Q: What does r2SCAN give for Pt₂Mg₃ (P3̄m1, trigonal)?
A: The ⟨q_Bader⟩(Mg) is 1.57 e and the ⟨q_Bader⟩(Pt) is -2.35 e.

Q: What does r2SCAN give for SnCa₅S₆ (C2/m, monoclinic)?
A: The electron effective mass m* is 0.47 m_0.

Q: What does r2SCAN give for Ru₂EuSi₂ (I4/mmm, tetragonal) (remark: metallic, and in good metals electrons carry most of the heat)?
A: The B/G is 1.48, the vl is 5.23 km/s, the S-wave velocity VS is 3.12 km/s, the average sound velocity is 3.45 km/s, the Debye temperature TD is 396 K and the minimum lattice contribution to the thermal conductivity is 0.95 W/(m K).

Task: estimate the r2SCAN result for BiSnSc₄N (Cmcm, orthorhombic).
Answer: ⟨V_Bader⟩(Sc) 12.2 Å³, ⟨V_Bader⟩(Sn) 41.0 Å³, ⟨V_Bader⟩(Bi) 41.0 Å³ and ⟨V_Bader⟩(N) 14.4 Å³

Q: What does r2SCAN+rVV10 give for C₉H₁₅NO₄ (P1̄, triclinic)?
A: The N 2p electron count per atom (filled states) is 3.0 and the nitrogen 2p band centre (filled states only, valence band top at zero) is -7.17 eV.

Q: What does r2SCAN give for Ir₃Fe (Pmmm, orthorhombic)?
A: The computed band-gap energy (incl. SOC) is 0.00 eV.

Q: What does r2SCAN give for RhSrSi₂ (P2₁/m, monoclinic)?
A: The reflectivity (450 nm) is 41 %, the reflectivity (550 nm) is 44 %, the reflectivity (633 nm) is 48 % and the reflectivity (650 nm) is 47 %.

Q: What does r2SCAN give for InAu₆ (R3̄, rhombohedral)?
A: The indium electric field gradient (Vzz) is -0.70 ×10²¹ V/m², the η of the EFG at In is 0.00, the magnitude of the In quadrupole coupling constant is 13.1 MHz and the maximum indium nuclear quadrupole resonance (NQR) frequency is 2.19 MHz.

Task: estimate the r2SCAN+rVV10 result for ScAg₂NaBr₆ (R3, rhombohedral).
Answer: minimum Sc–Br interatomic distance 2.66 Å, minimum Ag–Br interatomic distance 2.77 Å and minimum Na–Br interatomic distance 2.86 Å

Q: What does r2SCAN give for OsCeSi₃ (I4mm, tetragonal)?
A: The rigidity modulus is 71.4 GPa, the Young's modulus (Y) is 179 GPa, the Poisson ratio (ν) is 0.26, the crystallographic density Dx is 7.77 g/cm³, the bulk modulus B is 122 GPa and the elastic anisotropy index Aᵁ is 0.05.

Task: estimate the r2SCAN result for Ti₂ZrHf₆ (P6/mmm, hexagonal).
Answer: ⟨V_Bader⟩(Hf) 23.5 Å³, ⟨V_Bader⟩(Zr) 17.2 Å³ and ⟨V_Bader⟩(Ti) 17.0 Å³

Q: What does HSE06 give for Cs3PuS3 (P-1)?
A: The computed smallest direct gap is 2.58 eV.

Q: What does r2SCAN give for Zn₃MgCa₃ (P2₁/m, monoclinic)?
A: The abs. cross section per particle volume (small sphere in water, 400–700 nm) is 42 μm²/μm³ and the abs. cross section per particle volume (small sphere in water, 700–1350 nm) is 4.5 μm²/μm³.

Task: estimate the r2SCAN+rVV10 result for PdBa₄ (P2/m, monoclinic).
Answer: saturation magnetic polarisation Js 0.014 T and spin polarisation P(EF) -8 %

Q: What does r2SCAN+rVV10 give for PaPmSr₂S₆ (P2₁/c, monoclinic)?
A: The strontium electric field gradient (Vzz) is -4.00 ×10²¹ V/m², the η of the EFG at Sr is 0.66, the magnitude of the Sr quadrupole coupling constant is 29.5 MHz, the maximum strontium nuclear quadrupole resonance (NQR) frequency is 4.74 MHz, the protactinium electric field gradient (Vzz) is -6.75 ×10²¹ V/m² and the η of the EFG at Pa is 0.49.

Q: What does r2SCAN give for Al₃GaPd₄Y₂ (P4̄m2, tetragonal)?
A: The ⟨q_Bader⟩(Y) is 1.78 e, the ⟨q_Bader⟩(Pd) is -2.05 e, the ⟨q_Bader⟩(Ga) is 0.06 e and the ⟨q_Bader⟩(Al) is 1.52 e.

Q: What does r2SCAN give for Sn₂Zn₂As₃N (C2, monoclinic)?
A: The solar-weighted absorptance of an optically thick sample is 63 %, the visible light transmittance of a 10 nm film is 39 %, the hyperbolic bandwidth is 0.00 eV and the average imaginary part of the interband relative permittivity (800–2500 nm) is 3.4.

Q: What does r2SCAN give for BiSnF5 (Cm)?
A: The elastic modulus c44 is 17.0 GPa, the elastic modulus c55 is 9.1 GPa, the elastic modulus c66 is 14.4 GPa, the elastic modulus c15 is 5.2 GPa, the elastic modulus c25 is 1.3 GPa and the elastic modulus c35 is 8.9 GPa.

Q: What does r2SCAN give for Zn₃Mn₂Mo₄C₃ (C2/c, monoclinic)?
A: The net spin moment is 0.4 μB per atom.

Task: estimate the r2SCAN result for BaNb₂O₁₁P₂ (R3̄c, rhombohedral).
Answer: B/G 1.01, vl 5.07 km/s, S-wave velocity VS 3.31 km/s, average sound velocity 3.63 km/s, Debye temperature TD 451 K and minimum lattice contribution to the thermal conductivity 1.1 W/(m K)

Q: What does r2SCAN give for GaAgMg (I4mm, tetragonal)?
A: The orbital-resolved DOS at EF for Ag 4d (eV⁻¹ per Ag atom) is 0.060, the orbital-resolved DOS at EF for Ga 4s (eV⁻¹ per Ga atom) is 0.098 and the orbital-resolved DOS at EF for Ga 4p (eV⁻¹ per Ga atom) is 0.42.

Q: What does r2SCAN give for NiCo₃ (P4/mmm, tetragonal)?
A: The interband part of Im ε(ω) at a photon energy of 0.5 eV is 74, the interband part of Im ε(ω) at a photon energy of 0.75 eV is 58, the interband part of Im ε(ω) at a photon energy of 1 eV is 31, the interband part of Im ε(ω) at a photon energy of 1.25 eV is 22, the interband part of Im ε(ω) at a photon energy of 1.5 eV is 23 and the interband part of Im ε(ω) at a photon energy of 2 eV is 18.

Task: estimate the r2SCAN result for VSr₃N₃ (Cmcm, orthorhombic).
Answer: elastic modulus c44 44.1 GPa, elastic modulus c55 38.2 GPa and elastic modulus c66 34.8 GPa

Q: What does r2SCAN+rVV10 give for Bi₃Y₆Sb₂Se (C2/m, monoclinic)?
A: The real part of the relative permittivity at 633 nm is 9.8 and the ε2 at 633 nm is 12.